We ran r2SCAN meta-GGA on Co3Fe2Mn (No. 164) and found that its E_form is -0.23 eV/atom. When AlSb (carriers: holes, per-atom: 0.1) is calculated with r2SCAN meta-GGA, the r2SCAN Tc for p-type doping of 0.1 holes per atom is 0.3 K, the r2SCAN-based critical temperature for superconductivity in anisotropic theory under p-type doping of 0.1 holes per atom is 0.3 K, the EPC constant λ at a p-type doping level of 0.1 holes/atom (r2SCAN) is 0.36 and the logarithmic average frequency of the Eliashberg function α²F(ω) from r2SCAN with 0.1 doped holes per atom is 14.3 meV. We ran r2SCAN+rVV10 on TmAsS (No. 62) (remark: 4f moments left out) and found that its net spin moment is 0.00 μB/atom. When the (011) RuSiSe surface (No. 31) is calculated with r2SCAN meta-GGA (remark: may be polar), the surface energy γ is 1.28 J m⁻². We ran an independent-particle absorption spectrum (r2SCAN+rVV10, shifted to HSE06's gap) on KCdAs (P63/mmc) and found that its calculated absorption onset relative to the band gap is 0.01 eV, its refractive-index anisotropy at 589 nm is 0.418 and its optical constant n at 589 nm is 2.88. We ran r2SCAN+rVV10, Reuss's bound at 300 K on ordered K1.5Na1.5Bi (No. 164) and found that its Reuss bulk modulus at room temperature from dispersion-corrected r2SCAN is 13.8 GPa. We ran an independent-particle absorption spectrum (r2SCAN, shifted to G0W0's gap) on Sn4O7 (No. 84) (gap: G0W0, wavelength: 589, thickness: 500) and found that its calculated absorption onset relative to the band gap is 1.61 eV, its optical constant n at 589 nm is 2.22 and its refractive-index anisotropy at 589 nm is 0.258. We ran r2SCAN+rVV10 on VKCl6 (No. 82) and found that its E_form is -1.53 eV/atom.